According to PBEsol on rescaled r2SCAN geometries, an isolated [111] wire in vacuum, 0.57 nm in diameter, of niobium (Im-3m) (4-atom repeat unit) (remark: not checked against measurements) has an E − E_bulk per atom at 0 K of 2.165 eV/atom and an excess energy per unit nominal surface area at 0 K of 2.76 J/m2.
According to PBEsol, 3-atom Cu cluster on the Rh(111) surface (lowest-energy geometry found, no chemical reaction with the support) (remark: the same calculation in r2SCAN+rVV10 missed its lab check) has an island binding energy per atom with respect to well-separated adatoms (> 0 if bound) of 0.27 eV, a detachment energy of one atom to an isolated adatom of 0.56 eV, an E_form per atom (vs. bulk metal) of 0.38 eV and a cohesive energy per atom of the adsorbed cluster, including its bonding to the surface, vs. free atoms (positive = bound) of 3.70 eV.